DFT results

DFT-r2SCAN predicts that Mo incorporated on the Ta sublattice (Mo_Ta) in TiTaW in P3m1, trigonal (1 in 9) has an electronic density of states near the Fermi level (within about 0.4 eV) of 1.044 states/eV per atom.
vdW-DF2 gives the (100) surface of Ti2VSi2 in P4/mbm (9.6 Å film) (remark: doubtful: it includes the strain energy of another functional's geometry) a surface energy per unit area of 2.1 J/m2.
DFT-PBEsol gives ZnCdAs8 in P-1, triclinic (remark: doubtful: the cell and its end members may not have kept one structure) an enthalpy of mixing ΔH_mix from the P21/c end members CdAs4 and ZnAs4 of 2.484 meV atom⁻¹.
r²SCAN+D3(BJ)-ATM predicts that a neutral S vacancy (V_S) (site 2 of 2) in Cd2Zn2S3Se in Fmm2, orthorhombic (32-atom cell, from the pure elements) has a ΔEf of 3.2 eV.
In experiments on BaTiO3 (perovskite), the band gap is 3.2 eV (approximate, undoped). DD-PBE0 predicts that hexagonal barium titanate has a theoretical largest spacing between adjacent energy levels near the Fermi level of 3.428 eV and a theoretical HOMO-LUMO gap of 3.428 eV.
HISS+SOC predicts that the (110) surface plane of Ta2NbRu in Fm-3m, cubic (6.8 Å film) has an electronic density of states near the Fermi level (within about 0.2 eV) of 0.570 states/eV per atom.
DFT-PBEsol predicts that Cr incorporated on the Bi sublattice (Cr_Bi) in mullite-type Bi2Al4O9 (1 in 4) has a cell spin magnetic moment of 3 μB.
TASK gives CaHfV2O8 in I-4m2, tetragonal a theoretical largest spacing between adjacent energy levels near the Fermi level of 3.379 eV and a theoretical HOMO-LUMO gap of 3.379 eV.
DFT-r2SCAN predicts that YScCu2Ga2 in P-3m1, trigonal has a lattice parameter a of 4.257 Å and a lattice constant c of 6.798 Å.
DFT-r2SCAN predicts that Sc incorporated on the Hf sublattice (Sc_Hf) (14-fold site) in Hf6BGe2 in P31m, trigonal (1 in 18) has a substitution energy of 0.4 eV.
SevenNet-0 (machine-learned potential) gives Ti2VCN2 in I4/mmm a cell volume per atom of 9 Å³/atom.
optB88-vdW gives the (100) surface plane of RhPtNi2 in I-4m2, tetragonal (5.5 Å film) a total magnetic moment per atom of 0.5 μ_B/atom.
DFT-PBEsol predicts that La2RuAlO6 in R-3 has a transverse wave speed cT in a polycrystalline solid of 2.897 km/s and a Debye temperature from elastic constants of 430.7 K.
SevenNet-0 (machine-learned potential) gives Rh2Co3 in I4/mmm, tetragonal a Voigt–Reuss–Hill shear modulus of 67.36 GPa, a Hill Young's modulus EH of 184.4 GPa, an elastic constant C11 of 369.3 GPa, an elastic constant C12 of 157.1 GPa, an elastic constant C13 of 208.6 GPa and an elastic constant C33 of 246.9 GPa.
DFT-r2SCAN gives Rb3Ag3As2 in R-3m a cell volume per atom of 30 Å³/atom.
PBE0 predicts that Cs3LaI6 in P42/m, tetragonal has a theoretical largest spacing between adjacent energy levels near the Fermi level of 5.013 eV and a theoretical HOMO-LUMO gap of 5.013 eV.
MACE-MPA-0 (machine-learned potential) predicts that CoNiAgSb4 in C2/m has a Voigt–Reuss–Hill shear modulus of 25.35 GPa, a Hill Young's modulus EH of 68.63 GPa, a maximum zone-centre vibrational frequency of the computational cell of 176.6 1/cm, a ν_VRH of 0.354, a longitudinal acoustic velocity (polycrystalline average) of 3.739 km/s and a transverse wave speed cT in a polycrystalline solid of 1.779 km/s.
DFT-PBEsol gives a neutral Ca vacancy (V_Ca) (16-fold site) in Ca3Ag2Al7 in R-3m, rhombohedral (48-atom cell, from the pure elements) a ΔEf of 2.5 eV.
DFT-r2SCAN gives a (001)-oriented film of CrRh2 (about 11 Å thick, with Mo for the outermost Cr) a work function φ of 4.9 eV.
DFT-r2SCAN gives the (101) surface plane of Nb4MoGe3 in I4/mcm, tetragonal (9.0 Å film) a surface energy per unit area of 2.0 J/m2.
HSEsol predicts that an atomically thin sheet of BSe (boron monoselenide) in P-3m1, trigonal (2 layers) (remark: doubtful: the cell may not be fully relaxed) has a theoretical smallest direct gap of 3.902 eV.
DFT-r2SCAN gives Fe incorporated on the vanadium sublattice (Fe_V) in MgV2P2O10 in C2/m, monoclinic (1 in 6) a lattice parameter a of 8.813 Å, a b-axis length of 6.352 Å, a lattice constant c of 6.356 Å, an average distance from the dopant site to its nearest neighbor of 1.668 Å and an atomic volume change ΔΩ/Ω0 of -0.323 %.
DFT-r2SCAN predicts that the (100) surface plane of TaCo5 in Cmmm, orthorhombic (3.6 Å film) has an average nearest-neighbor distance of 2.414 Å, a z_max − z_min of the slab's atomic positions of 2.060 Å and a minimum interatomic distance of 2.340 Å.
DFT-r2SCAN gives W incorporated on the Hf sublattice (W_Hf) (3-fold site) in Hf8CN4 in R-3m, rhombohedral (1 in 32) an electronic density of states near the Fermi level (within about 0.4 eV) of 0.420 states/eV per atom.
DFT-PBEsol predicts that P incorporated on the Se sublattice (P_Se) in In2TeSe in R-3m, rhombohedral (14.3% P) has an electronic density of states near the Fermi level (within about 0.4 eV) of 0.426 states/eV per atom.
Measurements on Ti (phase not stated) find a mean surface energy of 1.69 J/m² (solid-vapor, at the melting point). EAM (force field) gives the (11-20) surface plane of Ti (titanium) in R-3m, rhombohedral (5.8 Å film) a surface energy per unit area of 1.5 J/m2.
DFT-PBEsol predicts that Y3PdZn3Si2 in P-62m has a formation energy per atom of -0.7 eV per atom.
DFT-r2SCAN gives a (101)-oriented film of Ti5Sb3 (about 7 Å thick, with Zr for the outermost Ti) a work function φ of 3.7 eV.
HSEsol gives a (001) film of NaP (about 10 Å thick, with Li for the outermost Na) an ionization potential (IP) of 4.0 eV.
DFT-PBEsol gives Ti2PdNi2 in P4/mbm, tetragonal an electronic density of states near the Fermi level (within about 0.2 eV) of 0.599 states/eV per atom.
DFT-PBEsol predicts that Ti4Fe2As3 in Amm2, orthorhombic has an electronic density of states near the Fermi level (within about 0.4 eV) of 0.805 states/eV per atom, a spin polarization P close to the Fermi level of -15.30 %, a Voigt–Reuss–Hill shear modulus of 74.04 GPa, a Hill Young's modulus EH of 193.6 GPa, a highest spin moment of any atom of 1.120 μB and a ν_VRH of 0.308.
HISS gives a neutral Co-on-Ni antisite (Co_Ni) (site 3 of 3) in RuCo2Ni3Al6 in I4mm, tetragonal (24-atom cell) an electronic density of states near the Fermi level (within about 0.4 eV) of 0.183 states/eV per atom, a spin polarization P close to the Fermi level of -5.34 %, a cell spin magnetic moment of 6.099 μB and a highest spin moment of any atom of 1.536 μB.